[PBEsol] Pb3ZrHf2O9 (P4/mmm) (remark: doubtful): m_e* = 0.26 m0
[PBEsol] MgTiO3 (C2/m), +1% biaxial strain in the (001) plane (remark: doubtful): m_e* = 4.91 m0